{"formula": "HfNbPd", "sg": "P4/nmm", "xc": "PBEsol", "minimum optical phonon frequency ω_min at the Γ point (imaginary modes negative) [cm-1]": 62.81}
{"formula": "CuCd2GaTe4", "sg": "I-42m", "xc": "PBEsol", "orientationally averaged effective hole mass (harmonic average) [m_0]": 0.095}
{"formula": "CuPbAsS3", "sg": "Pmn21, orthorhombic", "case": "neutral As vacancy (V_As) (site 2 of 2), 24-atom host supercell", "xc": "SCAN+rVV10", "remark": "doubtful: the moment doesn't fit the electron count, so bands are partly filled on this k-mesh", "total spin magnetic moment of the cell [μ_B]": 2.151, "largest local spin magnetic moment μ_spin [μ_B]": 0.283}
{"formula": "Au2SiTe4", "sg": "I-42m", "case": "(101) surface, 5.2 Å film", "xc": "HISS", "computed E_gap [eV]": 0.00}
{"formula": "ordered Sn0.4375Ge0.125Si0.4375", "sg": "P2, monoclinic", "case": "Sb at the Sn position (Sb_Sn) (site 4 of 5), 1/14 substitution", "xc": "r2SCAN+SOC", "mean density of states in a window of roughly ±0.4 eV centred on E_F [states/eV per atom]": 0.186}
{"formula": "TaIr", "sg": "I41/amd, tetragonal", "xc": "r2SCAN+rVV10", "mean density of states in a window of roughly ±0.4 eV centred on E_F [states/eV per atom]": 0.515}
{"formula": "Hf2TaS3Se3", "sg": "P3m1, trigonal", "case": "neutral S on the Hf site (S_Hf) (site 1 of 2), 36-atom host supercell", "xc": "r2SCAN+D3(BJ)", "mean density of states in a window of roughly ±0.4 eV centred on E_F [states/eV per atom]": 0.240}
{"formula": "wurtzite-stannite MgCu2SiS4", "case": "Ga at the Si position (Ga_Si), 1/4 substitution", "xc": "HSE06", "remark": "doubtful: it includes the strain energy of another functional's geometry", "substitution energy E_sub [eV]": 1.05}